Calculated properties

## 3C-silicon carbide (F-43m), Ga atom occupying a C lattice site
HSE results
remark: not checked against measurements
lowest stable charge state: -1 e